a mean-field microkinetic model on optB88-vdW//rev-vdW-DF2 (worse than guessing on published processes) gives ruthenium thermal ALD on a Ru(10-15) substrate with [Ru(C6H6)(chd)] as precursor and O2 and H2 as first and second co-reactants (doses: 10 Pa for 2 s then 100 Pa for 10 s then 100 Pa for 10 s, with 5 s purges, chd: 1,3-cyclohexadiene) (remark: this model missed its lab check; every site acts as a step edge in the model; the precursor already loosens a ligand as it lands; the model has no sink for the precursor's carbon, so any that stays limits growth; no growth of Ru; that may be false, as this functional puts deposition too far uphill; a gap in growth may be false, as a full layer can jam in the model) a net Ru GPC at 100 °C of 0.00 atoms/nm² and a net Ru GPC at 200 °C of 0.00 atoms/nm².